[PBEsol] IrPtSi (F-43m), (110) surface, 6.0 Å film: surface energy σ = 2.35 J/m^2
[BLYP] SrRu₂GeAs (#107), Au_Ru defect, 1 in 10 (remark: doubtful: it includes the strain energy of another functional's geometry): energy of substitution = 0.54 eV
[PBEsol] FeAl3 (P42/mnm), Ru substituting for Fe, 1 in 8: energy of substitution = -0.36 eV
[rev-vdW-DF2] NbWS₃Se, S_Se (q = 0) defect in a sheet, 36-atom cell: density of states N(E) averaged over approximately E_F ± 0.4 eV = 0.432 states/eV per atom